compound	system	functional	remark	result
polar orthorhombic (Pca21) ZrO2 with Mn on 6.25% of the cation sites and compensating vacancies on 3.12% of the O sites	stress-free, one quasi-random Zr30Mn2O62 cell, uniform polarization reversal with oxygen crossing the cation planes, through Pbcm	r2SCAN+rVV10	this method missed its lab check; real films switch at far lower fields	Ec (intrinsic, max. path slope, forward) 13.8 MV/cm; backward intrinsic coercive field (maximum-slope estimate from the switching path) 13.8 MV/cm
a-HfO2 (6.7 OH/nm²)	reaction [C2H3O2]* + Hf(MeCp)2Me2 → Me* + [C2H3O2]Hf(MeCp)2Me* (Hf(MeCp)2Me2 = dimethylbis(methylcyclopentadienyl)hafnium) at a full inhibitor layer of acetic acid (bound by AcOH + OH* → C2H3O2* + H2O; 6.7 per nm²), 1.19 nm² cell, gas at 10 Pa	transition-state theory on r2SCAN+rVV10	not checked against measurements; from a constrained structure, not a true saddle; one patch of a glass that a learned potential made; other bonds change too; with estimated vibrations	log10(k_−1/s⁻¹) for the reverse step at 250 °C 9.6
gas-phase ion-pair formation e⁻ + P(OEt)2 → P(OEt)⁻ + OEt⁺ (rearranged) + e⁻	-	ωB97M-V//ωB97X-D3(BJ)	not checked against measurements	thermodynamic threshold (T = 0 K) 9.18 eV
gas-phase reaction SnCl2(py) → SnCl2 + pyridine	py: pyridine	ωB97M-V//PBE0-D3(BJ)	not checked against measurements	bond dissociation enthalpy, ΔH_298 97.5 kJ mol⁻¹; Gibbs free energy of reaction at 298 K and 1 bar 51 kJ mol⁻¹; Gibbs free energy of reaction at 500 K and 1 bar 17 kJ mol⁻¹; Gibbs free energy of reaction at 700 K and 1 bar -17 kJ mol⁻¹
Si40O40N18C10H14 model of amorphous SiOCN with 11 at.% hydrogen	reaction Si-O + NH3 → Si-NH2 + H-O of one molecule with one Si-O bond, at one 1.68 Å bond picked for a low transition state, with the attacked Si bonded to 2 O, 1 N and 1 C, and the leaving O to 2 Si at an angle of 153° to the bond	PBE0-D3(BJ) on r2SCAN+rVV10 geometries	the glass is a bond-switching model; the highest of 2 saddles	calculated electronic gap of the cell at k = 0 in the transition state (TS) 6.34 eV
amorphous InGaZnO4 of low density (5.53 g/cm³)	Ga atom (neighbours O at 1.83, 1.84 and 1.88 Å; H at 1.65 Å; nearest metal In at 3.02 Å; 1.65 Å from the defect) at an O vacancy holding one H (charge +1; as H on metal; the missing O was bonded to 2 In, 1 Ga and 1 Zn; nearest metals Ga at 1.8 Å, In at 2.2 Å, In at 2.6 Å, Zn at 3.6 Å and Zn at 3.7 Å)	LAK ΔSCF on r2SCAN geometries	not checked against measurements; a learned potential made the glass; includes a lasting rearrangement of the glass; without the cell's charged background, about 0.2 eV higher per unit of positive charge	Ga 2p core-level shift (CLS) from the mean Ga binding energy in the pristine film -0.05 eV
bismuth-doped TiO2 anatase with interstitial hydrogen (1 Bi in place of Ti and 1 H_int in 8 formula units)	lowest arrangement found, stress-free, space group P1, the ideal anatase cell's axes a ≤ b	PBEsol on r2SCAN+rVV10 geometries	not checked against measurements	mean Born dynamical charge of titanium in the a direction 5.96 e; bb component of the Born effective charge tensor averaged over Ti sites 6.29 e; mean Ti Born charge Z* parallel to the c axis 5.54 e; mean Born dynamical charge of bismuth in the a direction 4.30 e; bb component of the Born effective charge tensor averaged over Bi sites 4.73 e; mean Bi Born charge Z* parallel to the c axis 4.95 e
H⁻ production by DEA to gas-phase CH2FO with HCOF as the neutral fragment	parent molecule: fluoromethoxy radical	B2GP-PLYP-D3(BJ)//ωB97X-D3(BJ)	not checked against measurements	thermodynamic threshold (T = 0 K) -0.18 eV
the gas-phase reaction AlMeCl2(OMe2) → AlMeCl2 + Me2O	-	a collision-limit estimate on ωB97M(2)//PBE0-D3(BJ)	not checked against measurements	common logarithm of an upper bound on the high-pressure-limit rate constant in s⁻¹ at 200 °C 5.2; common logarithm of an upper bound on the high-pressure-limit rate constant in s⁻¹ at 300 °C 7.4; common logarithm of an upper bound on the high-pressure-limit rate constant in s⁻¹ at 400 °C 8.9
the aqueous reaction HF + Si(OH)(PH2)(SiH3)2 → SiF(OH)(PH2)(SiH3) + SiH4	undissociated molecules at 1 mol/L in pure water, no explicit solvent	LC-ωPBE-D3(BJ)/SMD//B3LYP-D4	checked against only a few measurements; the continuum hydrates HF too weakly	Gibbs free energy of reaction at 25 °C -125.3 kJ mol⁻¹
amorphous indium gallium zinc oxide with an atomic ratio of In:Ga:Zn = 1:3:2	O atom (neighbours Ga at 1.85 Å (which has 4 O), Ga at 1.94 Å (4 O), Ga at 1.98 Å (4 O); 2.43 Å from the defect) at an O vacancy (charge +2; the missing O was bonded to 2 In and 1 Ga; nearest metals Ga at 2.0 Å, Ga at 2.4 Å, In at 2.4 Å, In at 3.0 Å and Ga at 3.0 Å)	r2SCAN with a full core hole	such values missed their lab check; a learned potential made the glass; includes a lasting rearrangement of the glass	O K-edge NEXAFS onset shift referenced to the same atom without the defect 0.09 eV; change in oxygen K-edge X-ray absorption centroid energy from that of the same atom without the defect -0.49 eV
c-boron arsenide	Fe_B defect, neutral, 1 unpaired electron, 1e20 defects/cm³	r2SCAN + T-matrix and Boltzmann transport	this method missed its lab check; leaves out scattering by the defect's spin or reorientation; rough, as its spin state depends on the k-points	phononic thermal conductivity kph at 200 K 86.4 W m⁻¹ K⁻¹; phononic thermal conductivity kph at 400 K 75.9 W m⁻¹ K⁻¹; phononic thermal conductivity kph at 600 K 66.9 W m⁻¹ K⁻¹
gas-phase reaction of MoF6 with Al(N(CH3)2)3 giving Mo(N(CH3)2)F5 and Al(N(CH3)2)2F by ligand exchange	-	ωB97X-D3(BJ)	-	new Mo–N bond length in the first product 1.89 Å; Mayer bond order of the new Mo-N bond in the first product 1.25; q_Hirshfeld(Mo) in product 1 1.03 e; d(Al–F) of the new bond in the second product 1.66 Å; BO_Mayer(Al–F) of the new bond in product 2 1.05; Hirshfeld partial charge q(Al) in the second product 0.64 e
the aqueous cleavage of the In-As bond of In(OH)2(H2O)-AsH2 (a cluster model of InAs) by HF	3 further explicit waters, etchant at 1 mol/L, a path on which the metal first binds the new group	ωB97M-V/C-PCM//B3LYP-D4	this method missed its lab check; includes the metal's uptake of water; the metal may hold too few waters	Gibbs free energy of the reactant complex relative to the separated reactants at 25 °C -28.1 kJ mol⁻¹; relative Gibbs energy of intermediate 1 (bond intact, new group other than H2O on the metal center, 25 °C, separated reactants = 0) -10.7 kJ mol⁻¹; Gibbs free energy change from the isolated reactants to the second transition state (involving 3 H transfers) at 25 °C 64.3 kJ mol⁻¹; Gibbs free energy of the second intermediate (bond intact, new non-water ligand on the metal) relative to the separated reactants at 25 °C 16.7 kJ mol⁻¹; G_rel of the 3rd TS (In-As bond-breaking step, T = 25 °C, zero at isolated reactants) 37.7 kJ mol⁻¹; Gibbs free energy of the product complex relative to the separated reactants at 25 °C 5.0 kJ mol⁻¹
clean Ru(0001)	reaction HfCp(NMe2)3 → Hf(C5H5)(NMe2)2* + NMe2* (HfCp(NMe2)3 = (cyclopentadienyl)tris(dimethylamido)hafnium) at a full inhibitor layer of bis(dimethylamino)dimethylsilane (bound by SiMe2(NMe2)2 → SiC6H17N2* + ½ H2; 1.9 per nm²), 1.57 nm² cell, gas at 10 Pa	transition-state theory on r2SCAN+rVV10	not checked against measurements; a product has no bond to the surface, and might desorb; an unconfirmed saddle; the inhibitors move aside, over an unknown barrier; the product can fall back, so it assumes a further step that takes 1 s; with estimated vibrations	base-10 logarithm of the per-site net rate in s⁻¹ at 150 °C, assuming no competing reactions -31.3; base-10 logarithm of the per-site net rate in s⁻¹ at 250 °C, assuming no competing reactions -27.1; base-10 logarithm of the per-site net rate in s⁻¹ at 350 °C, assuming no competing reactions -25.8
w-AlN:Sc with Sc at 16.7% of cation sites	(0001) film at 0% biaxial strain, one quasi-random Al40Sc8N48 cell, single domain	r2SCAN+rVV10	not checked against measurements	stiffness tensor element c11 353 GPa; stiffness tensor element c12 147 GPa; stiffness tensor element c13 125 GPa; stiffness tensor element c33 285 GPa; stiffness tensor element c44 110 GPa